First-principles data

Compound  Space group  System  Theory  Remark  Result
Pt4Au  R-3m  -  HSE06  -  DOS near E_F (about ±0.2 eV) 0.939 states/eV per atom
CaLaZn2As2  P-3m1  -  MGGAC  doubtful: the average over energy may be far from the value at the Fermi level itself, and can even change the other way  DOS near E_F (about ±0.2 eV) 0.470 states/eV per atom
B4AlP3As2  R3m  -  PBEsol  -  DOS near E_F (about ±0.2 eV) 0.074 states/eV per atom; G_VRH 89.83 GPa; Hill-averaged Young's modulus 218.3 GPa; c11 249.9 GPa; c12 43.89 GPa; c13 63.59 GPa
HfV2S4Se2  P-3m1  -  LDA  -  DOS near E_F (about ±0.2 eV) 0.536 states/eV per atom; spin polarization near the Fermi level 6.13 %; largest local spin magnetic moment μ_spin 0.549 μ_B
ZnZr3  Pmm2  -  PBEsol  doubtful: the average over energy may be far from the value at the Fermi level itself, and can even change the other way  DOS near E_F (about ±0.2 eV) 1.040 states/eV per atom
Y2SnN  R-3m  -  rev-vdW-DF2  -  DOS near E_F (about ±0.2 eV) 0.282 states/eV per atom; ⟨v_F⟩ 6.149 10⁵ m/s
AgO  P42/mmc  -  BEEF-vdW  -  DOS near E_F (about ±0.2 eV) 0.469 states/eV per atom; ⟨v_F⟩ 3.386 10⁵ m/s; Drude plasma energy ħω_p averaged over directions 3.155 eV; ab-plane unscreened plasma frequency 2.763 eV; c-axis Drude plasma frequency 3.820 eV; mean ρ_0 × λ over crystal directions 18.60 10⁻¹⁶ Ω m²
La2RuRhGe2  P-4m2  -  revTPSS  -  DOS near E_F (about ±0.2 eV) 0.476 states/eV per atom
CoBi2O6  P-31m  under uniaxial strain of +0.8% in the [0001] direction  r²SCAN  doubtful: two programs disagree under PBEsol  DOS near E_F (about ±0.2 eV) 0.282 states/eV per atom; spin polarization near the Fermi level -94.27 %; uniaxial normal stress (compression negative) 0.847 GPa
VRu  P4/nmm  -  PBEsol  -  DOS near E_F (about ±0.2 eV) 0.834 states/eV per atom; ⟨v_F⟩ 3.712 10⁵ m/s; Drude plasma energy ħω_p averaged over directions 5.488 eV; ab-plane unscreened plasma frequency 5.977 eV; c-axis Drude plasma frequency 4.346 eV; mean ρ_0 × λ over crystal directions 7.289 10⁻¹⁶ Ω m²
Nb2Pt  I4/mcm  -  HISS+SOC  -  DOS near E_F (about ±0.2 eV) 0.545 states/eV per atom
TiMo4AlC2  P-6m2  -  PBEsol  -  DOS near E_F (about ±0.2 eV) 0.632 states/eV per atom
NbRuSi  P-6m2  -  PBEsol  -  DOS near E_F (about ±0.2 eV) 0.519 states/eV per atom; ⟨v_F⟩ 5.425 10⁵ m/s
TaSnS3Se  P3m1  -  r2SCAN+D3(BJ)  -  DOS near E_F (about ±0.2 eV) 0.414 states/eV per atom
Y2ZrN3  I4/mmm  -  r²SCAN  -  DOS near E_F (about ±0.2 eV) 0.183 states/eV per atom
Ba2Au4ZnGaIn2  C222  -  HSE06  -  DOS near E_F (about ±0.2 eV) 0.485 states/eV per atom
Mo2Cu3Ag3  Amm2  -  r2SCAN+SOC  -  DOS near E_F (about ±0.2 eV) 0.826 states/eV per atom
SrRuIrAs2  I-4m2  in the BaRuIrAs2 lattice  PBEsol  -  DOS near E_F (about ±0.2 eV) 0.408 states/eV per atom; Drude plasma energy ħω_p averaged over directions 3.299 eV; ab-plane unscreened plasma frequency 3.535 eV; c-axis Drude plasma frequency 2.765 eV; mean ρ_0 × λ over crystal directions 21.42 10⁻¹⁶ Ω m²; ρλ figure of merit for basal-plane transport 19.83 10⁻¹⁶ Ω m²
CaAu2GaAl  I-4m2  -  MS0  -  DOS near E_F (about ±0.2 eV) 0.442 states/eV per atom
Sn3C  P-3m1  -  PBEsol  -  DOS near E_F (about ±0.2 eV) 0.428 states/eV per atom
CoNi5  P-62m  -  HSE03  doubtful: the run may have ended in a false, metastable or unconverged electronic or spin state  DOS near E_F (about ±0.2 eV) 0.361 states/eV per atom; spin polarization near the Fermi level -37.45 %; largest local spin magnetic moment μ_spin 2.279 μ_B
half-Heusler VNiSb  -  under 2.5 GPa  r2SCAN+SOC  -  DOS near E_F (about ±0.2 eV) 0.799 states/eV per atom; largest local spin magnetic moment μ_spin 1.982 μ_B; maximum absolute local orbital moment 0.028 μ_B
AuAsS2  Cm  on the lattice of AuPS2  LDA  -  DOS near E_F (about ±0.2 eV) 0.116 states/eV per atom; ⟨v_F⟩ 4.090 10⁵ m/s
ScHfRhZn  P4mm  -  PBEsol  doubtful  DOS near E_F (about ±0.2 eV) 0.835 states/eV per atom; ⟨v_F⟩ 2.930 10⁵ m/s
AlInS2  R-3m  -  r²SCAN  -  DOS near E_F (about ±0.2 eV) 0.061 states/eV per atom
MgRuCoSi  F-43m  in the MgRuRhSi lattice  AM05  -  DOS near E_F (about ±0.2 eV) 0.642 states/eV per atom; ⟨v_F⟩ 4.045 10⁵ m/s; largest local spin magnetic moment μ_spin 0.000 μ_B
Zr2VCN  C2  -  r2SCAN+SOC  -  DOS near E_F (about ±0.2 eV) 0.423 states/eV per atom
Ga2Se3  R-3c  -  TM  -  DOS near E_F (about ±0.2 eV) 0.075 states/eV per atom
YGaH6  R-3m  biaxially strained by +2% in the (0001) plane  HISS  -  DOS near E_F (about ±0.2 eV) 0.020 states/eV per atom; strain energy per atom 3.842 meV per atom; mean in-plane stress σ_∥ (positive = tensile) 3.489 GPa
Zr6CuSn  Pm-3  -  r2SCAN+D3(BJ)+SOC  -  DOS near E_F (about ±0.2 eV) 0.579 states/eV per atom
SrLaSi4  I-4m2  -  LDA  -  DOS near E_F (about ±0.2 eV) 0.374 states/eV per atom
Cu3AsS4  I-42m  -  r2SCAN+SOC  -  DOS near E_F (about ±0.2 eV) 0.077 states/eV per atom